{"compound": "K3Bi2V3O12", "space_group": "C2/c, monoclinic", "system": "(130) facet", "method": "DFT-r2SCAN", "surface energy γ [J/m²]": 0.5}
{"compound": "Cu3Ga", "space_group": "Pm-3m, cubic", "system": "(221) facet", "method": "DFT-r2SCAN", "surface energy γ [J/m²]": 1.4}
{"compound": "tungsten trioxide", "space_group": "C2, monoclinic", "system": "(10-1) facet", "method": "DFT-r2SCAN", "surface energy γ [J/m²]": 0.6}
{"compound": "PrB2C2", "space_group": "P4/mbm", "system": "(101) surface", "method": "DFT-r2SCAN", "surface energy γ [J/m²]": 1.8}
{"compound": "Pt2P2HS2Cl", "space_group": "Pc", "system": "(70-2) surface", "method": "DFT-r2SCAN", "remark": "may be polar", "surface energy γ [J/m²]": 0.6}
{"compound": "sodium auride", "space_group": "Fm-3m, cubic", "system": "(331) facet", "method": "DFT-r2SCAN", "surface energy γ [J/m²]": 0.1}
{"compound": "CsGa5Te8", "space_group": "I-4m2, tetragonal", "system": "(211) facet", "method": "r²SCAN+rVV10", "remark": "may be polar", "surface energy γ [J/m²]": 0.5}
{"compound": "Ba3Au4Al4", "space_group": "Immm, orthorhombic", "system": "(105) facet", "method": "DFT-r2SCAN", "surface energy γ [J/m²]": 0.7}
{"compound": "GaSi4As", "space_group": "P212121, orthorhombic", "system": "(111) facet", "method": "DFT-r2SCAN", "remark": "may be polar", "surface energy γ [J/m²]": 1.2}
{"compound": "ZnAl2GeN4", "space_group": "I-42m, tetragonal", "system": "(103) facet", "method": "DFT-r2SCAN", "surface energy γ [J/m²]": 2.7}
{"compound": "Sr4Ta3VO12", "space_group": "P4/mnc, tetragonal", "system": "(110) facet", "method": "DFT-r2SCAN", "surface energy γ [J/m²]": 1.3}
{"compound": "Ag2AuGe2Si3P6", "space_group": "Cm, monoclinic", "system": "(110) facet", "method": "DFT-r2SCAN", "surface energy γ [J/m²]": 0.7}
{"compound": "AgCu2TaSe4", "space_group": "P-42m, tetragonal", "system": "(001) facet", "method": "DFT-r2SCAN", "remark": "may be polar", "surface energy γ [J/m²]": 0.6}
{"compound": "BaSn2S2", "space_group": "P-3m1, trigonal", "system": "(01-11) facet", "method": "r²SCAN+rVV10", "surface energy γ [J/m²]": 0.5}
{"compound": "BPH2", "space_group": "P3m1", "system": "(10-12) surface", "method": "r²SCAN+rVV10", "remark": "may be polar", "surface energy γ [J/m²]": 0.9}
{"compound": "Mg6CBi2", "space_group": "Fm-3m, cubic", "system": "(111) facet", "method": "DFT-r2SCAN", "surface energy γ [J/m²]": 0.6}
{"compound": "BaSi(PO4)2", "space_group": "C2/m, monoclinic", "system": "(11-2) facet", "method": "DFT-r2SCAN", "surface energy γ [J/m²]": 0.7}
{"compound": "TiGeO4", "space_group": "Cmmm, orthorhombic", "system": "(010) facet", "method": "DFT-r2SCAN", "surface energy γ [J/m²]": 0.8}
{"compound": "Ti3Cr4C7", "space_group": "R-3m, rhombohedral", "system": "(10-11) facet, without spin polarization", "method": "DFT-PBEsol", "surface energy γ [J/m²]": 2.9}
{"compound": "ScGaTi2Ta2O12", "space_group": "Cmm2, orthorhombic", "system": "(010) facet", "method": "DFT-r2SCAN", "surface energy γ [J/m²]": 0.8}
{"compound": "Nb5TcNi2B6", "space_group": "Cm, monoclinic", "system": "(312) facet, without spin polarization", "method": "DFT-r2SCAN", "surface energy γ [J/m²]": 3.1}
{"compound": "Mo4ReSi3", "space_group": "I4/mcm, tetragonal", "system": "(101) facet", "method": "DFT-r2SCAN", "surface energy γ [J/m²]": 2.4}
{"compound": "CaGdCoNi3", "space_group": "R3m, rhombohedral", "system": "(21-31) facet", "method": "DFT-r2SCAN", "surface energy γ [J/m²]": 1.4}
{"compound": "ZnSiSb2", "space_group": "I-42d, tetragonal", "system": "(100) facet", "method": "DFT-r2SCAN", "surface energy γ [J/m²]": 0.6}
{"compound": "Ca2BeH2F4", "space_group": "I-42m, tetragonal", "system": "(110) facet", "method": "r²SCAN+rVV10", "remark": "perhaps lowered by a distortion", "surface energy γ [J/m²]": 0.4}
{"compound": "CsCuMgTe3", "space_group": "Cmcm", "system": "(112) surface", "method": "r²SCAN+rVV10", "remark": "perhaps lowered by a distortion", "surface energy γ [J/m²]": 0.2}
{"compound": "Bi4CuSnIr7Te3Se8", "space_group": "R3, rhombohedral", "system": "(01-12) facet", "method": "DFT-r2SCAN", "surface energy γ [J/m²]": 0.8}
{"compound": "TiVO3", "space_group": "R3c, rhombohedral", "system": "(01-12) facet", "method": "r²SCAN+U", "remark": "may be polar", "surface energy γ [J/m²]": 1.4}
{"compound": "AlSnSbO6", "space_group": "P312", "system": "(10-11) surface", "method": "DFT-r2SCAN", "remark": "may be polar", "surface energy γ [J/m²]": 1.5}
{"compound": "NaFeAlH6", "space_group": "P312", "system": "(0001) surface, another cut, no spin", "method": "r²SCAN+rVV10", "remark": "may be polar", "surface energy γ [J/m²]": 0.9}
{"compound": "MgNb2O4", "space_group": "Pnnm", "system": "(101) surface", "method": "DFT-r2SCAN", "surface energy γ [J/m²]": 1.8}
{"compound": "CuAlAs2", "space_group": "P-421m, tetragonal", "system": "(212) facet", "method": "DFT-r2SCAN", "remark": "may be polar", "surface energy γ [J/m²]": 0.7}